First-principles data

formula & space group & case & theory & remark & result \\
\hline
SiOₓ glass (x = 1.75, simulated as Si$_{40}$O$_{70}$) & - & reaction Si-O + H2 → Si-H + H-O of one molecule with one Si-O bond, at one 1.65 Å bond picked for a low transition state, with the attacked Si bonded to 3 O and 1 Si, and the leaving O to 2 Si at an angle of 135° to the bond & r2SCAN+rVV10 & barely checked against measurements; the glass is a bond-switching model; probably about 0.2 eV too low, to judge by coupled cluster on molecules & transition state energy E$_{TS}$ (referenced to the free gas and pristine glass) 1.90 eV; E$_{TS}$ − E(lowest state of the molecule beside the bond) 2.02 eV \\
PtAl2 & Fm-3m & fluorite-type structure, in uniaxial strain normal to (111), lateral lattice held & DFT-r2SCAN & - & interatomic distance of the most elongated Pt-Al neighbor pair at 0% strain in tension 2.554 angstrom; interatomic distance of the most elongated Pt-Al neighbor pair at 1.2% strain in tension 2.573 angstrom; interatomic distance of the most elongated Pt-Al neighbor pair at 3% strain in tension 2.602 angstrom; interatomic distance of the most elongated Pt-Al neighbor pair at 6% strain in tension 2.655 angstrom; interatomic distance of the most elongated Pt-Al neighbor pair at 9% strain in tension 2.714 angstrom; interatomic distance of the most elongated Pt-Al neighbor pair at 12% strain in tension 2.777 angstrom \\
amorphous In-Ga-Zn oxide (In:Ga:Zn = 1:4:1) & - & O atom (neighbours Ga at 1.81 Å (which has 4 O), Ga at 1.82 Å (4 O), Zn at 2.03 Å (5 O)), defect-free, quenched sample 3 & DFT-r2SCAN & not checked against measurements; a learned potential made the glass & initial-state O 1s core-level binding energy shift relative to the O average in the defect-free film 0.04 eV \\
VSi2 & P6222 & S migration by the interstitial mechanism, on the way S takes a site of Si and pushes that atom out, in the fastest direction, within the (001) plane, under 1 bar each of H2S and H2, as if the solution stayed dilute and no compound formed & PBEsol + harmonic transition-state theory on rescaled r2SCAN geometries and vibrations & not checked against measurements; an unconverged hop may be higher; reaching this path from the most stable site may cost more & log10 permeability in atoms/(m·s) at 100 °C -56.6; log10 permeability in atoms/(m·s) at 400 °C -22.9; log10 permeability in atoms/(m·s) at 800 °C -7.2 \\
c-Si & - & boron-gallium pair (B$_{Si}$–Ga$_{Si}$), net spin 0 μB at charge 0 and 1 μB at charge -1 & DD-r2SCAN & the spin is unsure & total mass-weighted distortion ΔQ (0/-1) 3.78 amu^½ Å; maximum displacement of any atom between the q = 0 and q = -1 geometries 0.42 angstrom \\
P_Ru in a-Ru$_{70}$Ta$_{30}$ & - & mean over sites & DFT-r2SCAN & not checked against measurements; a learned potential made the glass; sites were chosen for an easy hop of the host's atom & dopant–vacancy pair binding energy, adjacent Ru vacancy, positive if attractive 0.22 eV; E$_{m}$ into a neighbouring V_Ru 0.35 eV \\
B1 MgO & - & interstitial phosphorus, charge -1, no free-carrier scattering & r2SCAN + T-matrix and Boltzmann transport & this method missed its lab check on dopants that give free carriers; the defect's scattering is probably a little low & phononic thermal conductivity at 300 K with 1 × 10¹⁷ defects per cubic centimeter 53.7 W/m·K; lattice thermal conductivity at 300 K for a defect concentration of 1 × 10¹⁸ cm⁻³ 53.2 W/m·K; phonon contribution to the thermal conductivity at 300 K with 1 × 10¹⁹ defects per cm³ 49.0 W/m·K; 300 K lattice thermal conductivity at a defect density of 1E20 cm-3 31.0 W/m·K; phonon thermal conductivity at 300 K and a defect density of 1 × 10²¹ cm⁻³ 11.3 W/m·K \\
Ru solute at the Rh(111)∥BLG coincidence-lattice interface & - & substituting on the most compressed Rh site, one solute atom per 0.81 nm², matched at 13:16 surface cells, rotated by 13.9°, graphene strained by -1.6% and -1.6% & r2SCAN+rVV10 & not checked against measurements; an idealized interface, with no sites tried inside the graphene & solute segregation energy, referenced to a substitutional site in bulk Rh (negative values favour segregation) -0.11 eV \\
a C dangling bond (backed by three Si) near the interface of Al2O3 on 4H-SiC(0001) & - & 0.9 Å into the 4H-SiC from interface 2, the C face, (000-1), of 4H-SiC against Al2O3, total charge 0, reaction: C-H → bare C + H on a nearby anion & DFT-r2SCAN & one path at one site in one model; the same calculation in HSE06 missed its lab check & energy difference between final and initial states, E$_{f}$ − E$_{i}$ 3.05 eV \\
Sr-doped tetragonal (P42/nmc) Hf$_{0.5}$Zr$_{0.5}$O$_{2}$ with Sr on 3.12% of cation sites and compensating vacancies on 1.56% of O sites & - & clamped to the polar phase's (001) plane at -3% biaxial strain, in its own lowest orientation, one quasi-random Zr16Hf15SrO63 cell & DFT-PBEsol & the same calculation in r2SCAN+rVV10 missed its lab check & film energy relative to the polar orthorhombic phase (Pca2_1) film 10.4 meV per formula unit \\
CH$_{3}$CH$_{2}$CH* → CH$_{3}$CH$_{2}$C* + H* step on the (001) face of Al/Cu-terminated η2-CuAl, indexed with b < c < a & - & - & harmonic transition-state theory on r2SCAN+rVV10//rev-vdW-DF2 & the same calculation in rev-vdW-DF2 missed its lab check on barriers & log₁₀ of the forward rate constant k$_{f}$ (s⁻¹) at 200 °C -1.3; log₁₀ of the forward rate constant k$_{f}$ (s⁻¹) at 300 °C 1.2; log₁₀ of the forward rate constant k$_{f}$ (s⁻¹) at 400 °C 3.1; log₁₀(k_−1/s⁻¹), reverse step, per site with θ = 1 for each reacting adsorbate, T = 300 °C 4.0 \\
IrAl (CsCl prototype), Σ3 (112)[1$\bar{1}$0] symmetric tilt grain boundary, Mg on Ir site & - & one solute atom per 0.88 nm² & DFT-r2SCAN & not checked against measurements & Rice-Wang ΔW$_{sep}$ per solute, most favorable free-surface site on either side of the fracture (< 0 embrittling) -2.07 eV; solute-induced change in work of separation, with the solute at its most stable site on either fracture surface -0.38 J m⁻²; fracture-surface segregation energy, lowest over the sites of both surfaces, relative to substitutional solute in bulk IrAl (negative = attractive) -2.97 eV \\
Ge & Fd$\bar{3}$m & substitutional Mn on the Ge site at the 30° Shockley partial dislocation, Burgers vector 1/6⟨112⟩, line along ⟨110⟩, glide plane (111), core structure: glide set, with its core atoms paired along the line, one defect per 16.1 Å of line & HSE06 on r2SCAN geometries & not checked against measurements; an electronic state is unsure & most stable charge state at the dislocation core with the Fermi level at mid-gap -1 e; thermodynamically stable defect charge state in bulk, midgap Fermi level -2 e; ε(+1/0) − E$_{VBM}$ in the bulk 0.00 eV; ε(0/-1) − E$_{VBM}$ in the bulk 0.16 eV; ε(-1/-2) − E$_{VBM}$ in the bulk 0.33 eV \\
reaction Rh(Cp)* + O* → Rh* + cyclo[CH(O)CHCHCHCH]* on Rh(100) & - & - & harmonic transition-state theory on rev-vdW-DF2 & this method missed its lab check on barriers & log10 of the forward rate constant in s⁻¹ at 200 °C, per site at unit coverages -7.0; log10 of the forward rate constant in s⁻¹ at 300 °C, per site at unit coverages -3.8; log10 of the forward rate constant in s⁻¹ at 400 °C, per site at unit coverages -1.5; log₁₀(k_−1/s⁻¹), reverse step, per site with θ = 1 for each reacting adsorbate, T = 300 °C 1.5 \\
monoclinic ZrO2 & P21/c & Sc on Zr's site next to a vacancy of O, in its lowest form at each charge & DD-r2SCAN & the supercell may bias an open shell's anisotropy; not checked against measurements & lowest eigenvalue of the elastic dipole tensor in charge state 0 (positive for lattice expansion) -4.8 eV; middle principal value of the elastic dipole tensor P$_{ij}$ at q = 0 (positive = expands the crystal) -2.0 eV; largest principal value of the elastic dipole tensor in charge state 0 (positive for lattice expansion) 0.0 eV \\
α-cristobalite SiO$_{2}$(101) slab with 4.9 single Si–OH groups per square nanometer of surface & - & reaction O-Si(SiCl3)Cl2* + N2H4 → O-Si(SiCl3)Cl(NHNH2)* + HCl (co-reactant's ligand exchange; following O-H* + Si2Cl6 → O-Si(SiCl3)Cl2* + HCl; the grafted Si is bonded to one O of the surface; SiCl3 = trichlorosilyl), 1.63 nm² cell & rev-vdW-DF2//r2SCAN+rVV10 & not checked against measurements & E(pre-reaction complex) − E(surface) − E(gas-phase reactant) -1.01 eV; net energy change from isolated reactants to isolated products 0.00 eV; reaction energy at the best site found, after byproduct desorption and relative to the separated reactants -0.08 eV; relative energy of the adsorbed product state before desorption (separated reactants = 0) -0.37 eV; desorption energy of the gas-phase product 0.37 eV \\
reaction Ni(dmap)2* → Ni(CH3N(CH3)CH2C(CH3)O)(dmap)* + H* on Al/Ni-terminated NiAl(110) precovered with 1.8 dmap per nm² & - & 1.64 nm² cell, dmap: 1-dimethylamino-2-propoxide & harmonic transition-state theory on optB88-vdW//rev-vdW-DF2 & the same calculation in rev-vdW-DF2 missed its lab check on clean surfaces' barriers; the barrier may be too high, as the path starts above the reactants' lowest state; the layer rearranges into a higher form than its reference, and a lower one may exist; the search may have missed a lower arrangement of the layer; may be too fast, as any rise to the separated fragments isn't counted & log₁₀ of the forward rate constant k$_{f}$ (s⁻¹) at 200 °C -2.0; log₁₀ of the forward rate constant k$_{f}$ (s⁻¹) at 300 °C 0.6; log₁₀ of the forward rate constant k$_{f}$ (s⁻¹) at 400 °C 2.5; log₁₀ of the reaction probability per gas-surface collision at 300 °C, without blocking by the layer -8.3 \\
ZrSiO$_{4}$ (amorphous) & - & one H2 molecule & rev-vdW-DF2 on r2SCAN+rVV10 geometries & not checked against measurements; a learned potential made the glass & insertion energy at the most favorable site (from the gas phase, negative when bound, median across 5 cells) -0.04 eV \\
aqueous [Co(C2H3O2)(OH)(H2O)4]⁺ & - & octahedral, singlet, ligand bound by 1 carboxyl O; ligand, in any protonation state: acetate & B3LYP-D4/C-PCM with 12 explicit outer waters & - & average Co–O(carboxyl) bond length 1.901 angstrom; average Co–OH bond length 1.875 angstrom; mean Co–O(H2O) bond length 1.943 angstrom; number of hydrogen bonds donated to outer-sphere water molecules 8; number of solute–outer water hydrogen bonds with the solute as acceptor 4 \\
CH3CHI adsorbed on Mo(110) precovered with 10.7 O per nm² & - & 1.12 nm² cell & rev-vdW-DF2 & the layer rearranges into a higher form than its reference, and a lower one may exist; an adsorbed state may be short-lived; the layer has a lower arrangement that the search missed & shortest interfacial C–Mo bond, adsorbate C to surface Mo 2.23 angstrom; shortest interfacial H–Mo bond, adsorbate H to surface Mo 2.13 angstrom; shortest interfacial I–Mo bond, adsorbate I to surface Mo 2.89 angstrom; length of the longest C-H bond within the adsorbed species 1.12 angstrom; d_C–C of the adsorbed species 1.52 angstrom; intra-adsorbate C–I bond length 2.28 angstrom \\
free-standing TiO$_{2}$(001) (α-PbO$_{2}$-type parent phase, Pbcn, No. 60, thickness of 6 cation layers) & - & indexed on a 4.5 × 5.5 × 4.9 Å cell, 2×1 cell, with 2 HF taken up on each face per 50 Å² cell & r2SCAN+rVV10 & not checked against measurements; these methods wrongly put other TiO2 phases below rutile & energy with respect to bulk rutile (P42/mnm) and gas-phase HF at 0 K 43.6 meV per cation; energy of the parent bulk crystal relative to bulk rutile (P42/mnm) -26.6 meV per cation \\
reaction Ir(CH2CHCHCH2)(Cp)* → Ir(CH2CHCHCH2)* + (Cp)* on Ir(111) precovered with 5.6 CO per nm² & - & 1.61 nm² cell & r2SCAN+rVV10//rev-vdW-DF2 & the same calculation in rev-vdW-DF2 missed its lab check on clean surfaces' barriers; the saddle is mainly another motion than the bond's breaking & forward barrier E$_{a}$,fwd, referenced to the adsorbed reactant 0.77 eV \\
Sb$_{2}$Te$_{3}$ & - & Sb knock-on, tetradymite structure, bonded to 6 Te, 140-atom cell at 0 K, at r2SCAN+rVV10's lattice, kicked along [-1 0.13 0.87 0.07], 18° from pointing at a bonded neighbour, on a line that passes 0.9 Å from the Te atom 2.8 Å ahead & r2SCAN molecular dynamics & not checked against measurements & threshold displacement energy for any permanent damage 31.1 eV; displacement threshold energy E$_{d}$ for creating a Frenkel pair of any atom 31.1 eV \\
indium zinc oxide (amorphous, 5 In per 1 Zn) & - & O atom (of those within 4 Å) whose 1s level changes most at an O vacancy holding one H (charge -1; with two electrons trapped on metals) & LAK on r2SCAN geometries & such values missed their lab check; a learned potential made the glass; most sites may ionize in a larger cell; some sites aren't minima in HSE06; most sites are probably less stable than at charge +1 & mean absolute nuclear quadrupole coupling constant C_Q of oxygen-17 across 13 sites 2.83 MHz; smallest magnitude of C_Q = e²qQ/h for ¹⁷O among 13 sites 0.71 MHz; maximum magnitude of the ¹⁷O quadrupolar coupling constant C_Q over 13 sites 4.99 MHz; ¹⁷O NQCC (C_Q) magnitude scatter (1σ, N = 13 sites) 1.13 MHz; mean ¹⁷O abs(C_Q), 4 sites bonded to 3 In 3.52 MHz; mean ¹⁷O abs(C_Q), 7 sites bonded to 4 In 2.42 MHz \\
otherwise unpassivated AlN(10$\bar{1}$0) surface & - & reaction GeH4(g) + NH2* → NH(GeH3)* + H2(g) (exchange with a surface group; the molecule's Ge atom gives one of its own H atoms to the leaving group, and takes the surface's) at a surface Al atom, a neighbouring N bears H, 1.23 nm² cell & transition-state theory on HSE06-D3(BJ)//r2SCAN+rVV10 & not checked against measurements; a lower path may exist; the reference surface relaxed to a lower form; the surface rearranged as it relaxed & log rate (base 10, s⁻¹ per free site) with the gas at 1 Torr as the initial state, at 1100 °C -3.3; log rate (base 10, s⁻¹ per free site) with the gas at 1 Torr as the initial state, at 1350 °C -1.9; log rate (base 10, s⁻¹ per free site) with the gas at 1 Torr as the initial state, at 1600 °C -0.9; log10 k$_{int}$ (k$_{int}$ in s⁻¹, from an intermediate) at 1100 °C 2.0; log10 k$_{int}$ (k$_{int}$ in s⁻¹, from an intermediate) at 1350 °C 4.0; log10 k$_{int}$ (k$_{int}$ in s⁻¹, from an intermediate) at 1600 °C 5.5 \\
SiH$_{2}$Cl$_{2}$ adsorbed on the Si-terminated (110) face of Mo$_{3}$Si after preadsorption of 3.7 N(CH$_{3}$)$_{2}$ species per nm² & - & 1.35 nm² cell & optB88-vdW//rev-vdW-DF2 & the same calculation in rev-vdW-DF2 missed its lab check on clean surfaces; the layer rearranges into a higher form than its reference, and a lower one may exist; the search may have missed a lower arrangement of the layer & binding energy to the surface (negative if bound) -1.26 eV \\
O vacancy near the interface of Hf$_{0.5}$Zr$_{0.5}$O$_{2}$/SiO$_{2}$ on Si(001) & - & 1.0 Å into the amorphous SiO2 from interface 4, the lower (001) face of Si against SiO2, at a site bonded to 2 Si & TASK & one site in one model; shallow levels aren't counted & charge state stable for all Fermi levels in the Si band gap 0.00 e \\
amorphous indium gallium zinc oxide with an atomic ratio of In:Ga:Zn = 1:3:6 & - & Ga atom (bonded to 4 O; 2.52 Å from the defect) at an O vacancy (charge +2; the missing O was bonded to 2 Ga and 2 Zn; nearest metals Zn at 2.1 Å, Ga at 2.5 Å, Zn at 2.5 Å, Ga at 3.3 Å and Ga at 3.3 Å) & DFT-r2SCAN & not checked against measurements; a learned potential made the glass; includes a lasting rearrangement of the glass; without the cell's charged background, about 0.2 eV higher per unit of positive charge; with the core hole its sign may differ & initial-state Ga 1s core-level binding energy shift relative to the Ga average in the defect-free film 0.54 eV; initial-state Ga 1s core-level binding energy shift relative to the same atom in the defect-free structure 0.52 eV \\
an O vacancy with added H near the interface of amorphous HfO2 on amorphous SiO2 & - & 1.5 Å into the amorphous SiO2 from interface 1 & DFT-HSE06 & one site in one model; this method missed its lab check & 177Hf isotropic hyperfine interaction at the main spin-bearing atom, charge state 0 367.0 MHz \\
interstitial B hopping along the Σ3 (112)[1$\bar{1}$0] symmetric tilt grain boundary in RhAl with the CsCl structure & - & - & RPBE & not checked against measurements & defect segregation energy with respect to bulk RhAl (negative = bound) -1.99 eV \\
one Sb adatom at the triangular-microfaceted B step of the Zn(0001) surface & - & - & r2SCAN+rVV10 & this method missed its lab check on barriers & hopping activation energy on the upper side of the step, on the terrace 0.077 eV \\
am-HfO$_{2}$ with a surface F concentration of 6.7 at./nm² & - & O atom (bonded to Mo, and to Hf of the surface; one of 2 alike) of intact adsorbed MoO2Cl2, coverage 0.84 per nm² & r2SCAN ΔSCF on r2SCAN+rVV10 geometries & not checked against measurements; one small patch, and a learned potential made the glass; the surface is metastable, as it has a lower form; at best metastable, as a reacted form is lower; less sure, as electrons probably drifted into a level that the hole pulls down & O 1s BE shift (reference: O attached to Mo in MoO$_{2}$Cl$_{2}$ vapor) -0.23 eV; electronic relaxation part of the oxygen 1s XPS shift, referenced to O attached to Mo in MoO$_{2}$Cl$_{2}$ vapour -1.45 eV \\